amorphous indium gallium zinc oxide with an atomic ratio of In:Ga:Zn = 3:1:1, O atom (bonded to 2 In and 1 Zn; 3.29 Å from the defect) at an O vacancy holding one H (charge +1; as H on metal; the missing O was bonded to 1 In and 3 Zn; nearest metals Zn at 2.0 Å, Zn at 2.1 Å, Zn at 2.4 Å, In at 2.5 Å and In at 3.0 Å) by LAK on r²SCAN geometries (remark: such values missed their lab check; a learned potential made the glass) → oxygen-17 quadrupolar coupling C_Q 3.20 MHz
amorphous InGaZnO4 cooled from the melt at 270 K/ps, O atom (bonded to 1 In, 1 Ga and 1 Zn at 1.92 to 2.08 Å), defect-free, quenched sample 2 by r²SCAN with semicore states (remark: such values missed their lab check; a learned potential made the glass) → oxygen-17 quadrupolar coupling C_Q -4.41 MHz
amorphous In-Zn oxide (In:Zn = 1:1), O atom (bonded to 4 In; 2.92 Å from the defect) at interstitial H (charge -1; as H on metal; nearest metals Zn at 1.7 Å, In at 1.8 Å, Zn at 2.5 Å, In at 2.8 Å and Zn at 3.3 Å) by HSE06 on r²SCAN geometries (remark: such values missed their lab check; a learned potential made the glass; usually not the lowest form at this charge) → oxygen-17 quadrupolar coupling C_Q 2.20 MHz
amorphous gallium-zinc oxide (1:2 Ga:Zn), O atom (bonded to 2 Ga and 2 Zn; 3.33 Å from the defect) at an O vacancy (charge 0; the missing O was bonded to 1 Ga and 2 Zn; nearest metals Zn at 1.4 Å, Ga at 1.5 Å, Zn at 2.2 Å, Ga at 3.2 Å and Ga at 3.5 Å) by r2SCAN meta-GGA (remark: such values missed their lab check; a learned potential made the glass) → oxygen-17 quadrupolar coupling C_Q 3.68 MHz, asymmetry parameter of the nuclear quadrupole interaction 0.36
amorphous In-Ga-Zn oxide (In:Ga:Zn = 3:1:2), O atom (bonded to 2 In and 1 Zn at 1.96 to 2.34 Å), defect-free, quenched sample 3 by LAK on r²SCAN geometries (remark: such values missed their lab check; a learned potential made the glass; the sign means little, as η is near 1) → oxygen-17 quadrupolar coupling C_Q -4.35 MHz
amorphous indium gallium zinc oxide with an atomic ratio of In:Ga:Zn = 2:1:1, O atom (bonded to 3 In and 1 Zn at 2.02 to 2.21 Å), defect-free, quenched sample 1 by LAK on r²SCAN geometries (remark: such values missed their lab check; a learned potential made the glass) → oxygen-17 quadrupolar coupling C_Q 1.83 MHz
amorphous indium gallium zinc oxide with an atomic ratio of In:Ga:Zn = 4:2:3, O atom (neighbours In at 2.08 Å (which has 5 O), In at 2.09 Å (5 O), In at 2.11 Å (4 O); 2.45 Å from the defect) at interstitial H (charge -1; as H on metal; nearest metals In at 1.8 Å, In at 2.2 Å, Zn at 2.4 Å, In at 2.5 Å and In at 3.1 Å) by LAK on r²SCAN geometries (remark: such values missed their lab check; a learned potential made the glass; usually not the lowest form at this charge) → oxygen-17 quadrupolar coupling C_Q 5.21 MHz, asymmetry parameter of the nuclear quadrupole interaction 0.24
amorphous indium gallium zinc oxide with an atomic ratio of In:Ga:Zn = 1:3:2, O atom (bonded to 2 Ga and 1 Zn; 3.41 Å from the defect) at interstitial H (charge -1; as a hydroxyl; nearest metals Zn at 2.2 Å, Ga at 2.5 Å, Ga at 2.7 Å, In at 2.8 Å and Ga at 3.0 Å) by LAK on r²SCAN geometries (remark: such values missed their lab check; a learned potential made the glass; it may ionize in a larger cell; metals trap two of the electrons, and in HSE06 such forms are almost never as stable as charge +1; includes a lasting rearrangement of the glass) → oxygen-17 quadrupolar coupling C_Q 4.90 MHz